Simulation summary

r2SCAN meta-GGA run on tetragonal ScAu4Zn3 in P4/mmm finished: cell length a = 4.510 Å, c-axis length = 6.520 Å
r2SCAN meta-GGA run on monoclinic ordered Mg0.25Cd0.75S0.25Se0.75 in Pm finished: cell length a = 6.940 Å, b-axis lattice constant = 4.267 Å, c-axis length = 7.375 Å, conventional unit cell angle β = 90.00 °
r2SCAN meta-GGA run on Rh3Pd in P4/mmm finished: cell length a = 2.703 Å, c-axis length = 7.672 Å
r2SCAN meta-GGA run on Ge4SSeTe2 in R3m finished: cell length a = 4.027 Å, c-axis length = 42.91 Å
r2SCAN meta-GGA run on hexagonal V2Ru3Ir3 in P-6m2 finished: cell length a = 5.414 Å, c-axis length = 4.285 Å
r2SCAN meta-GGA run on NaMgSO4F in C2/c finished: cell length a = 6.603 Å, b-axis lattice constant = 8.543 Å, c-axis length = 7.027 Å
HSE06 hybrid DFT run on Rb2SrSe2O8 in R-3m finished: cell length a = 5.822 Å, c-axis length = 22.10 Å, crystallographic density Dx = 4.181 g/cm^3, average nearest-neighbor distance = 1.888 Å, average distance from Rb to its 10 nearest neighbors = 3.042 Å
r2SCAN meta-GGA run on Cd3Zn6Se3AsTe5 in Cm, middle pair finished: cell length a = 14.38 Å, b-axis lattice constant = 12.39 Å, c-axis length = 12.42 Å, d_min(As–As) = 6.209 Å
r2SCAN meta-GGA run on orthorhombic YSc2N3 in Cmcm, substitutional S impurity at the N site (next to 4 Sc and 1 Y), 1 in every 18 substituted finished: cell length a = 11.49 Å, b-axis lattice constant = 6.667 Å, c-axis length = 4.706 Å, ⟨dNN⟩ (dopant site, 5-fold coordination) = 2.471 Å, relative change in volume per atom = 2.589 %
GGA-PBEsol run on CaAgGe2, (010)-cut slab, ~8 Å thick, indexed on the ordered crystal's axes finished: cell length a = 4.347 Å, b-axis lattice constant = 9.221 Å, average nearest-neighbor distance = 2.665 Å, vertical height h between the lowest and highest atoms = 6.694 Å
r2SCAN meta-GGA run on monoclinic In2AlP3 in Pm finished: cell length a = 7.053 Å, b-axis lattice constant = 4.069 Å, c-axis length = 9.977 Å
r2SCAN meta-GGA run on Zr5Sn3C in P63/mcm, Sb substituting for Sn, 1 in 12 finished: cell length a = 8.474 Å, c-axis length = 5.849 Å, ⟨dNN⟩ (dopant site, 13-fold coordination) = 3.212 Å, relative change in volume per atom = -0.180 %
r2SCAN meta-GGA run on LaRhAsO in P4/nmm, Pb substituting for As, 1 in 8 finished: cell length a = 4.126 Å, c-axis length = 8.700 Å, ⟨dNN⟩ (dopant site, 4-fold coordination) = 2.680 Å, relative change in volume per atom = 1.551 %
r2SCAN meta-GGA run on orthorhombic ordered PbS0.5Te0.5 in Pmc2_1, substitutional In impurity at the Pb site (6-fold site), 1 in every 16 substituted finished: cell length a = 4.293 Å, b-axis lattice constant = 7.489 Å, c-axis length = 8.195 Å, relative change in volume per atom = 0.145 %
r2SCAN meta-GGA run on Ag4TeO4S in P213, As substituting for S, 1 in 4 finished: cell length a = 8.759 Å, ⟨dNN⟩ (dopant site, 4-fold coordination) = 1.699 Å, relative change in volume per atom = 0.627 %
r2SCAN meta-GGA run on Rb2PdF2Cl2 in Pmm2 finished: cell length a = 3.926 Å, b-axis lattice constant = 6.783 Å, c-axis length = 6.776 Å
r2SCAN meta-GGA run on ilmenite-type CdSnO3, substitutional Zn impurity at the Cd site, 1 in every 8 substituted finished: cell length a = 5.472 Å, c-axis length = 14.95 Å, ⟨dNN⟩ (dopant site, 6-fold coordination) = 2.265 Å, relative change in volume per atom = -1.448 %
r2SCAN meta-GGA run on In2Al2PAs3 in P-4m2, Si substituting for P, 1 in 4 finished: cell length a = 4.113 Å, c-axis length = 11.83 Å, ⟨dNN⟩ (dopant site, 4-fold coordination) = 2.565 Å, relative change in volume per atom = 0.460 %
r2SCAN meta-GGA run on trigonal Au3In4Sn2 in P-3m1, substitutional Al impurity at the Sn site, 1 in every 8 substituted finished: cell length a = 4.701 Å, c-axis length = 11.24 Å, ⟨dNN⟩ (dopant site, 4-fold coordination) = 2.682 Å, relative change in volume per atom = -1.289 %
r2SCAN meta-GGA run on In3AlPSb3 in R3m, Bi substituting for Sb (next to 1 Al and 3 In), 8.33% Bi finished: cell length a = 4.461 Å, c-axis length = 43.83 Å, ⟨dNN⟩ (dopant site, 4-fold coordination) = 2.804 Å, relative change in volume per atom = 0.548 %
r2SCAN meta-GGA run on monoclinic Sr3Pt7Au2 in C2/m, substitutional Ag impurity at the Au site, 1 in every 6 substituted finished: cell length a = 9.547 Å, b-axis lattice constant = 5.512 Å, c-axis length = 9.554 Å, ⟨dNN⟩ (dopant site, 6-fold coordination) = 2.800 Å, relative change in volume per atom = 0.008 %
r2SCAN meta-GGA run on monoclinic Y6AuAg5 in P2/m, substitutional Hg impurity at the Au site, 1 in every 4 substituted finished: cell length a = 5.124 Å, b-axis lattice constant = 7.234 Å, c-axis length = 8.097 Å, ⟨dNN⟩ (dopant site, 8-fold coordination) = 3.168 Å, relative change in volume per atom = 0.446 %
GGA-PBEsol run on trigonal Nb6SnSe8 in P-3 finished: cell length a = 9.911 Å, c-axis length = 3.447 Å
GGA-PBEsol run on tetragonal NbVCo2 in P4/mmm finished: cell length a = 2.773 Å, c-axis length = 6.523 Å
r2SCAN meta-GGA run on RbFeGaF6 in P312 finished: cell length a = 5.368 Å, c-axis length = 5.992 Å
r2SCAN meta-GGA run on triclinic AgSnSiP3 in P1 finished: cell length a = 3.888 Å, b-axis lattice constant = 5.738 Å, c-axis length = 6.829 Å, crystallographic density Dx = 4.386 g/cm^3, average nearest-neighbor distance = 2.324 Å, average distance from Sn to its 4 nearest neighbors = 2.523 Å
r2SCAN meta-GGA run on trigonal ordered Ga2.5Al1.5N3As in P3m1 finished: cell length a = 3.335 Å, c-axis length = 22.36 Å
r2SCAN meta-GGA run on Sr3LiIn2 in P2/m finished: cell length a = 5.771 Å, b-axis lattice constant = 4.092 Å, c-axis length = 9.208 Å, crystallographic density Dx = 4.016 g/cm^3, average nearest-neighbor distance = 3.506 Å, average distance from Li to its 14 nearest neighbors = 3.788 Å
r2SCAN meta-GGA run on orthorhombic Ba4Ga3Ge in Pmm2 finished: cell length a = 4.427 Å, b-axis lattice constant = 4.987 Å, c-axis length = 12.68 Å
r2SCAN meta-GGA run on tetragonal TiRu5Si4 in P4/mmm, substitutional Zn impurity at the Si site (site 2 of 2), 1 in every 16 substituted finished: cell length a = 2.954 Å, c-axis length = 14.66 Å, ⟨dNN⟩ (dopant site, 8-fold coordination) = 2.589 Å, relative change in volume per atom = 0.277 %
GGA-PBEsol run on tetragonal K3FeO2 in P4_12_12, substitutional N impurity at the O site, 1 in every 8 substituted finished: cell length a = 6.062 Å, c-axis length = 14.32 Å, mean dopant–nearest-neighbour distance = 1.671 Å, relative change in volume per atom = 0.654 %
r2SCAN meta-GGA run on monoclinic Ga3AlN3P in Pm, substitutional Zn impurity at the Ga site (site 1 of 3), 1 in every 12 substituted finished: cell length a = 5.461 Å, b-axis lattice constant = 3.255 Å, c-axis length = 5.852 Å, ⟨dNN⟩ (dopant site, 4-fold coordination) = 2.104 Å, relative change in volume per atom = -0.507 %